formula & symmetry & theory & remark & maximum zone-center phonon frequency (no LO-TO splitting) [cm^-1] \\
\hline
Sc2SSeTe & P21/m, No. 11 & r2SCAN+D3(BJ) & without LO-TO splitting & 333 \\
SrAuSb & P-6m2, No. 187 & PBEsol & without LO-TO splitting & 158 \\